Calculated properties

| crystal | system | theory | remark | base-10 logarithm of the transition-state-theory rate (per second) for metal-bound H to hydroxyl conversion over the lowest barrier, q = +1, 100 °C | base-10 logarithm of the transition-state-theory rate (per second) for metal-bound H to hydroxyl conversion over the lowest barrier, q = +1, 250 °C | base-10 logarithm of the transition-state-theory rate (per second) for metal-bound H to hydroxyl conversion over the lowest barrier, q = +1, 400 °C |
|---|---|---|---|---|---|---|
| V_OH defect (one H inside an O vacancy) in a-In-Ga-Sn-O with In:Ga:Sn = 1:1:1 | average over sites | HSE06 (relaxed in HSE06) + transition-state theory with r2SCAN prefactors | a learned potential made the glass; not checked against measurements; in r2SCAN it would probably ionise first at some sites | -2.4 | 1.9 | 4.4 |